First-principles data

LDA predicts that the (010) facet of yttrium zirconate (space group C2/m, No. 12) (4.7-Å-thick slab) has an ionisation energy of 5.45 eV.
r2SCAN+D4 gives P_Se (site 2 of 3) in Ba2Se3S (space group P1, No. 1) (1 out of 18) (remark: doubtful: it includes the strain energy of another functional's geometry) a substitutional energy of 1.33 eV.